{"formula": "GaP", "case": "substitutional Cr impurity at the Ga site (Cr_Ga), charge 0, spin 3/2, about C3v symmetry, nucleus: P with 3 Ga at 2.35 Å and 1 Cr at 2.38 Å, 2.38 Å from the atom with the most spin", "xc": "PBEsol on HSE06 geometries", "remark": "the isotropic part lacks core polarization; in a test radical the isotropic part was over 25% off the all-electron value", "A_iso(³¹P) [MHz]": -15.2, "³¹P dipolar HFC A_dip (A∥ = A_iso + 2A_dip) [MHz]": 2.71}
{"formula": "InP", "case": "H at an interstitial site (H_i), charge 0, spin 1/2, about C3v symmetry, nucleus: P with 4 In at 2.55 to 2.58 Å, 2.58 Å from the atom with the most spin, mean of 3 alike", "xc": "r2SCAN on HSE06 geometries", "remark": "this charge is never the stable one; the isotropic part lacks core polarization", "A_iso(³¹P) [MHz]": 167, "³¹P dipolar HFC A_dip (A∥ = A_iso + 2A_dip) [MHz]": 18.5}